At the LDA level, wurtzite Al₀.₇₅Sc₀.₂₅N:Ti with 12.5% cation-site substitution and 4.17% of cation sites vacant for charge compensation (fully relaxed, single Al₂₈Sc₁₂Ti₆N₄₈ SQS) shows a c-axis longitudinal speed of sound under open-circuit conditions of 7.81 km s⁻¹.
At the PBE0-D3(BJ) on r2SCAN+rVV10 geometries level, the reaction Si-N + HF → Si-F + H-N of one molecule with one Si-N bond in amorphous Si4O5N2 (at one 1.71 Å bond picked as typical, with the attacked Si bonded to 1 O and 3 N, and the leaving N to 3 Si at angles of 113° and 119° to the bond) (remark: the same calculation in r2SCAN+rVV10 missed its lab check on reaction energies; a learned potential made the glass; the attacked bond doesn't fully break) shows an E(product) − E(empty glass) − E(free molecule) of 0.42 eV.
At the r2SCAN on r2SCAN+rVV10 geometries level, a C atom (bonded to 3 H and N; one of 8 alike) of gaseous tetrakis(dimethylamido)hafnium (Hf(NMe2)4) (isolated-molecule calculation) shows an atoms-in-molecules (AIM) charge on C in the ground state of 0.36 e, a final-state Bader charge of C, including the core-hole charge of -0.73 e and a range (max − min) of C 1s shifts over like atoms in the initial-state approximation of 0.13 eV.
According to HSE06, the O interstitial in CuAu-I AlGaAs₂ (atomically ordered alloy) (remark: a lower state may be missing; this method missed its lab check) has a (0/-2) defect level above the top of the valence band of 1.17 eV and a (0/-2) defect level below the bottom of the conduction band of 0.67 eV.
According to r2SCAN+rVV10, a Pca2_1 ZrO₂ (011) slab in vacuum (8 cation layers) (polar along c, each face carrying 5 H₂O per 38 Å² surface cell) (remark: not checked against measurements) has an avg. cation Bader charge, cation layer no. 7 from positive polar face of 2.68 e and an avg. cation Bader charge, cation layer no. 8 from positive polar face of 2.70 e.
At the rev-vdW-DF2//r2SCAN+rVV10 level, the reaction N-H* + AlMe3 → N-AlMe2* + CH4 (first ligand exchange) on AlN(101̄0) surface with every top-layer Al capped by one NH₂ and every top-layer N capped by one H (0.93 nm² supercell) (remark: not checked against measurements) shows an adsorption energy before reaction, E(adsorbed) − E(separated) of -1.24 eV and an E_rxn at the most stable site found (separated products vs. separated reactants) of -2.35 eV.
At the r2SCAN with HSE06 band edges level, an Ir-on-Al substitution in Al₇InN₈ in Cm (atomically ordered alloy, substitution at the 4b Wyckoff site, 4 neighbouring N atoms, average site–N distance 1.90 Å) shows a zero-phonon line energy E_ZPL for capture of an electron by the defect with charge +1 of 2.31 eV, a structural relaxation energy after a defect of charge +1 captures an electron of 0.59 eV, a mean phonon energy of the q → q − 1 electron-capture transition with q = +1 of 82 meV, a lower bound on the Huang–Rhys factor S for electron capture in charge state +1 of 7.3, a classical ΔE_b for nonradiative electron capture at charge +1 of 1.23 eV and a 300 K emission peak width (FWHM) for capture of a CBM electron by the +1 charge state of 0.54 eV.
At the HSE06 on r2SCAN geometries level, a Zn atom (bonded to 4 O; 3.20 Å from the defect) at an O vacancy holding one H (charge -1; as H on metal; the missing O was bonded to 3 In and 1 Zn; nearest metals In at 1.7 Å, Zn at 2.1 Å, In at 2.5 Å, In at 2.6 Å and In at 3.4 Å) in amorphous indium gallium zinc oxide with an atomic ratio of In:Ga:Zn = 5:1:3 (remark: such values missed their lab check; a learned potential made the glass; it may ionize in a larger cell; metals trap two of the electrons, and in HSE06 such forms are almost never as stable as charge +1) shows a ⁶⁷Zn NMR quadrupolar coupling parameter C_Q of 17.9 MHz.
According to harmonic transition-state theory on optB88-vdW//rev-vdW-DF2, the reaction CH2C* → CH2* + C* on Si-terminated ZrSi2(021) (axes c < a < b) (remark: the same calculation in rev-vdW-DF2 missed its lab check on barriers) has a log10(k_f/s⁻¹) at 200 °C of -1.8, a log10(k_f/s⁻¹) at 300 °C of 0.8, a log10(k_f/s⁻¹) at 400 °C of 2.6 and a base-10 logarithm of the per-site reverse rate constant in s⁻¹ at 300 °C and unit coverages of -3.1.
According to one-shot HSE06 on r2SCAN+rVV10 orbitals and geometries, a free-standing (101) film of 3 cation layers cut from rutile (P42/mnm) GeO2 (bare) (remark: not checked against measurements; it may have no barrier to the lower form; only metastable; the k-mesh can miss a band edge) has an electron affinity (EA) based on the bulk conduction band edge, averaged over the top and bottom surfaces of 4.76 eV.
According to r²SCAN, an O atom (bonded to 3 In and 1 Zn; 2.66 Å from the defect) at an O vacancy (charge +2; the missing O was bonded to 2 In and 1 Zn; nearest metals Zn at 2.1 Å, In at 2.2 Å, In at 2.3 Å, In at 3.3 Å and Zn at 3.5 Å) in amorphous indium gallium zinc oxide with an atomic ratio of In:Ga:Zn = 2:1:3 (remark: not checked against measurements; a learned potential made the glass; without the cell's charged background, about 0.2 eV higher per unit of positive charge; with the core hole its sign may differ) has an initial-state oxygen 1s core-electron binding energy minus its mean value in the film without defects of 0.57 eV and an initial-state O 1s core-level shift (CLS) from the same atom's binding energy in the pristine structure of 0.56 eV.
At the r2SCAN+rVV10 level, the reaction Mo(PhEt)2 → Mo(PhEt)* + PhEt* (Mo(PhEt)2 = bis(ethylbenzene)molybdenum) at a full inhibitor layer of butanal (bound by butanal → C4H7O* + ½ H2; 5.9 per nm²) on bare Mo(110) slab (surface cell area 1.54 nm²) (remark: not checked against measurements; a surface atom is drawn up, over an unknown barrier; from a constrained structure, not a true saddle) shows an apparent activation energy relative to the separated reactants of 7.97 eV, an energy barrier with respect to the adsorbed state of 8.64 eV and a shift of the transition-state energy by the inhibitor, inhibited less uninhibited surface, each at its best site of 11.23 eV.
At the RPBE//rev-vdW-DF2 level, CH₃CH₂CH₂C(a) → CH₃CH₂CHC(a) + H(a) on the Rh(211) facet (remark: not checked against measurements) shows a reaction energy E_rxn, non-interacting separate adsorbates of -0.13 eV.
According to rev-vdW-DF2, pseudomorphic Zr on bare TiC(100) (remark: the same calculation in r2SCAN+rVV10 missed its lab check on wetting) has a formation energy per atom of monolayer 1 relative to the unstrained bulk metal (negative = wetting) of -0.15 eV, a formation energy per atom of monolayer 2 relative to the unstrained bulk metal of -0.06 eV, a formation energy per atom of monolayer 3 relative to the unstrained bulk metal of 0.05 eV, a change in surface energy on adding the first monolayer, relative to the bulk metal of -0.26 J/m² and a mean adatom binding energy in the first ML, gas-phase atom reference (positive = bound) of 6.51 eV.
According to r2SCAN+rVV10, the band of the Si-O stretch of O bonded to Mo and Si (mixed with the symmetric Mo-O stretch of O bonded to Mo and Si; one mode per cell) at the reacting site after the step O-H* + O-MoCl4* → (O)2MoCl3* + HCl (earlier: MoCl5 binds at O-H and loses Cl as HCl) on a-SiO₂ (4.1 OH/nm²) (1.5 nm² surface cell) (remark: such values missed their lab check in r2SCAN+rVV10; one small patch, and a learned potential made the glass; the product may have lower forms) has a harmonic vibrational frequency of 1026 cm^-1 and a harmonic frequency ω of the deuterated analog (D for H) of 1023 cm^-1.
At the transition-state theory on r2SCAN+rVV10 level, the ligand transfer F* + SiCl2(CH3)2 → Cl* + SiFCl(CH3)2, which hands Cl to a top Sc atom (originally bonded to 5 F) on ScF3(100) at its fivefold site (1.62 nm² cell) (remark: this method missed its lab check on barriers) shows a log10 of the rate per vacant site in s⁻¹ for barrier crossing from the gas phase, 1 Torr and 150 °C of 2.0, a log10 of the rate per vacant site in s⁻¹ for barrier crossing from the gas phase, 1 Torr and 250 °C of 1.4, a log10 of the rate per vacant site in s⁻¹ for barrier crossing from the gas phase, 1 Torr and 350 °C of 1.0, a log10 of the surface reaction rate constant in s⁻¹ at 150 °C, from the adsorbed state of 3.5, a log10 of the surface reaction rate constant in s⁻¹ at 250 °C, from the adsorbed state of 5.0 and a log10 of the surface reaction rate constant in s⁻¹ at 350 °C, from the adsorbed state of 5.9.
According to RPBE on r2SCAN geometries, Si migration by the vacancy mechanism in Zr in P63/mmc (on Zr's site, paired with a vacancy of Zr) (remark: not checked against measurements) has an activation energy for migration within the (001) plane of 1.15 eV, an upper-bound activation energy for migration in three dimensions of 1.21 eV, a highest transition-state energy among the impurity hops, referenced to the ground-state impurity–vacancy complex of 1.15 eV and an E_b(solute–vacancy), with E_b > 0 for attraction of 0.14 eV.
According to r2SCAN+rVV10//PBE0-D3(BJ), the gas-phase reaction Al(C2H5)2(hfac) → AlH(C2H5)(hfac) + C2H4 (hfac: hexafluoroacetylacetonate) (remark: not checked against measurements) has an enthalpy of reaction at 298 K of 132.5 kJ mol⁻¹.
According to transition-state theory on HSE06-D3(BJ)//r2SCAN+rVV10, the reaction O-H* + MoO2Cl2 → O-MoO2Cl* + HCl at a full inhibitor layer of aniline (bound by aniline + OH* → C6H6N* + H2O; 2.7 per nm²), less one molecule per cell, on a-MoO₃ surface (4.1 OH nm⁻²) representing the native oxide of molybdenum (1.46 nm² supercell, gas pressure 10 Pa) (remark: not checked against measurements; a structure isn't fully relaxed; from a constrained structure, not a true saddle; one patch of a glass that a learned potential made; with estimated vibrations) has an Arrhenius parameter E_a for the rate constant from the adsorbed state at 400 °C of 1.13 eV, a lg(k/s⁻¹) for the reaction starting from the adsorbed state, 400 °C of 4.8 and a lg(k_rev/s⁻¹), T = 400 °C of 8.5.
According to r2SCAN on r2SCAN+rVV10 geometries, (La_Hf, V_O) defect pair at the 180° domain wall parallel to (010) in the polar orthorhombic Pca2₁ phase of HfO₂ (tetragonal distortion in phase across the boundary, polar layers not offset, net charge +1, pair at nonpolar parent coordinates (0, 0, 0) and (-0.25, -0.25, 0.25), O site of coordination number 3, 53 Å² of boundary per pair) (remark: not checked against measurements; the defect's form is only metastable; uncorrected for its images' field, which can attract the wall) has an absolute domain-to-domain energy difference of the defect of 0.457 eV.
At the r²SCAN level, an O atom (bonded to 2 In and 1 Ga at 1.85 to 2.26 Å) in amorphous indium gallium zinc oxide with an atomic ratio of In:Ga:Zn = 2:2:1 (sample 4, generated by quenching, no defect introduced) (remark: such values missed their lab check; a learned potential made the glass) shows a ¹⁷O quadrupole coupling constant (C_Q) of 4.99 MHz and an asymmetry parameter of the nuclear quadrupole interaction of 0.61.
At the ωB97M-V/C-PCM//B3LYP-D4 level, the aqueous Ga(OH)₂(H₂O)-AsH₂ + OH⁻ reaction (Ga–As cleavage, GaAs cluster model) (4 additional explicit water molecules, 1 M etchant, hydrolysis) (remark: this method missed its lab check; no saddle was found, so a constrained structure stands in for it; includes the metal's uptake of water; the metal may hold too few waters) shows a ΔG(TS1) vs. separated reactants (Ga-O forms, Ga-As breaks, 25 °C) of 12.5 kJ mol⁻¹.
At the PBEsol ΔSCF on r2SCAN+rVV10 geometries level, a Hf atom (in H6HfN3; bonded to 3 N, and to 3 N of the surface) of the adsorbed product of the step N-HfCl(NH2)2* + NH3 → N-Hf(NH2)3* + HCl (earlier: HfCl4 binds at N-H and loses Cl as HCl, then NH3 replaces the grafted group's Cl with NH2, releasing HCl (twice)) on β-Si₃N₄(0001) surface with 6.0 NH₂ and 6.0 NH groups per nm² (surface concentration Γ = 0.67 nm⁻²) (remark: its lab check passed, but had no case like this; its calibration, in a metal, may not carry over; the product may have lower forms; less sure for a transition metal in a compound) shows a binding energy E_b of the hafnium 4f7/2 level with respect to the vacuum level of the surface without adsorbates (calibrated to one measured line) of 18.86 eV.
At the binary-encounter-Bethe (BEB) theory on Hartree-Fock orbitals with an ωB97M-V threshold level, gaseous GaClI2 (name: chlorodiiodogallium) (remark: not checked against measurements) shows a total electron ionization (EI) cross-section maximum of 15.4 Å² and a peak position of the electron-impact ionization cross section of 60 eV.